[r²SCAN+U] CrSn(SO4)2 (space group C2/m, #12): conduction-band effective mass along the [101] axis = 1.5 m₀, effective mass of electrons along the crystallographic b axis = 5.5 m₀, m_e* (8° from [10−1]) = 9.5 m₀